Calculated properties

PBE+SOC run on rock-salt HfC [Fm-3m], +1% biaxial strain in the (001) plane finished: density of electronic states g(E) within roughly 0.2 eV on either side of the Fermi level = 0.136 states/eV per atom
r2SCAN run on rorisite (CaFCl) finished: average electron effective mass = 0.64 mₑ
PBE run on LaFe2P2 [I4/mmm, No. 139], (001) biaxial strain, ε = -0.8% finished: cell volume per atom = 15.8 Å³ per atom
PET-OMat-S+D3(BJ) (machine-learned potential) run on Mo2Se3Te [P-3m1] finished: Hill shear modulus = 32.62 GPa, polycrystalline Young's modulus (Hill) = 80.97 GPa, highest Γ-point phonon frequency of the simulation cell = 343.1 cm^-1, total energy with respect to the P3m1 configuration with 6% unlike-atom pairs = 0.098 meV atom⁻¹, isotropic Poisson ratio (VRH) = 0.241